First-principles data

When ordered Ba0.5Sr0.5PtSb3 (#38) is calculated with r²SCAN (remark: doubtful: it includes the strain energy of another functional's geometry), the E_form is -0.60 eV per atom.
When a sheet of InGaSe2 is calculated with PBE+rVV10L (remark: doubtful: it includes the strain energy of another functional's geometry), the E_form is -0.46 eV per atom.
We ran GGA-PBEsol on Al5In3P2As2Sb4 (Cm) and found that its E_form is -0.19 eV per atom.
When K3AgCr2O8 (#164) is calculated with vdW-DF-cx, the E_form is -1.98 eV per atom.
When PbSi5Ge4C2 (#8) is calculated with PET-MAD-S 1.6 (machine-learned potential), the E_form is 0.33 eV per atom.
When GdNiSi (#129) is calculated with GGA-PBEsol, the E_form is -0.82 eV per atom.
When TiCl4 (#13) is calculated with vdW-DF-cx (remark: doubtful: it includes the strain energy of another functional's geometry), the E_form is -1.75 eV per atom.
When β-InGaO3 is calculated with TPSS (remark: doubtful: it includes the strain energy of another functional's geometry), the E_form is -1.78 eV per atom.